1. BiSrSbO6 (space group P-31c), CB electrons: HSE06 + SOC largest ratio of power factor to scattering time at 300 K 2.8 ×10¹⁰ W/(m K² s), largest ratio of power factor to scattering time at 600 K 8.1 ×10¹⁰ W/(m K² s), largest ratio of power factor to scattering time at 900 K 14 ×10¹⁰ W/(m K² s)
2. ZnGeN2 (space group P21/c), hole transport: HSE06 + SOC largest ratio of power factor to scattering time at 300 K 11 ×10¹⁰ W/(m K² s), largest ratio of power factor to scattering time at 600 K 29 ×10¹⁰ W/(m K² s), largest ratio of power factor to scattering time at 900 K 45 ×10¹⁰ W/(m K² s)